Calculated properties

1. (101)-oriented alpha-cristobalite SiO2 with 4.9 Q3 Si-OH surface sites per nm², band of the Si-O stretch of OH bonded to Si (mixed with the motion of the slab's own bonds; the lower in wavenumber of 2 such; one mode per cell) at the reacting site before the step O-HfCl3* + HCOOH → O-HfCl2(O2CH)* + HCl (earlier: HfCl4 binds at O-H and loses Cl as HCl), supercell cross-section 1.6 nm²: r2SCAN+rVV10 (remark: not checked against measurements) infrared intensity per cell for polarization perpendicular to the surface 38 km/mol